Computed values

At the HSE12s level, the neutral Se_Te defect in a sheet of ordered MoSe1.5Te0.5 (36-atom simulation cell) (remark: doubtful) shows an E_vac − E_CBM of 4.10 eV.

According to HSE06, the (11-20) ordered In0.5Al0.5P0.75As0.25 surface (P3m1) (8.1 Å thin film) has an E_vac − E_CBM of 3.46 eV.

According to HSE06, a slab model of the (100) surface of Li5CuO4 (lithium copper oxide) (thickness: approx. 10 Å, indexing: ordered cell, substitution: Na for outermost Li) has an E_vac − E_CBM of 0.75 eV.

At the rVV10 level, a 2D form of Ti2TeSe6 (C2/m) (1L) shows an E_vac − E_CBM of 5.32 eV.

At the PBEsol level, the (110) surface of InAl2As3 (indium aluminum arsenide) (Cmc21) (12.3 Å thin film) shows an E_vac − E_CBM of 3.91 eV.

According to LDA, the (010) HfSiC2 surface (Pmc21) (6.2 Å thin film) has an E_vac − E_CBM of 3.89 eV.

At the HSE06 level, the (11-20) surface of ZnAlAsSe (R3m) (4.0 Å film) shows an E_vac − E_CBM of 2.97 eV.

At the HSEsol+SOC level, the (100) surface of PbSn2Te3 (lead tin telluride) (Immm) (4.5 Å thin film) shows an E_vac − E_CBM of 3.76 eV.

According to HSEsol+SOC, a sheet of Bi2Sb4STe8 (Cm) (1 layer) has an E_vac − E_CBM of 4.77 eV.

At the HSE06 level, the (11-20) surface of MgCd4Se2Te3 (R3m) (4.5 Å film) shows an E_vac − E_CBM of 3.28 eV.

At the HISS+SOC level, a sheet of Na2H6PtO6 (P-3) (2 layers) shows an E_vac − E_CBM of 0.75 eV.

At the BEEF-vdW level, a 2D form of HfSn2S4Se2 (C2/m) (1L) shows an E_vac − E_CBM of 5.84 eV.

According to MVS, the (001) surface of SnS (tin sulfide) (P4/nmm) (5.7 Å thin film) has an E_vac − E_CBM of 3.00 eV. As measured, SnS (Pnma) has an electron affinity of 3.65 eV (single crystal, 300 K, XPS and IPES).

According to PBEsol, the (100) surface of HgTl4S2 (P-1) (7.8 Å film) has an E_vac − E_CBM of 3.62 eV.

At the PBEsol level, the (010) surface of CuHgO2 (copper mercury oxide) (C2/m) (4.5 Å thin film) shows an E_vac − E_CBM of 5.14 eV.

At the r²SCAN+D3(BJ)-ATM level, the (010) surface of Ca2ScOsO6 (calcium scandium osmium oxide) (P21/c) (11.2 Å thin film) (remark: not the ground state) shows an E_vac − E_CBM of 4.05 eV.